Simulation summary

| compound | space group | theory | shear modulus G [GPa] | modulus of elasticity [GPa] |
|---|---|---|---|---|
| orthorhombic InSn2SbO8 | Immm, #71 | DFT (r2SCAN) | 87 | 227 |
| trigonal KTaSb2O6 | P-3m1, #164 | DFT (r2SCAN) | 16 | 41 |
| triclinic Mo2S3 | P-1, #2 | r²SCAN+rVV10 | 69 | 171 |
| CaAu2Si2 | I4/mmm | DFT (PBEsol) | 39 | 105 |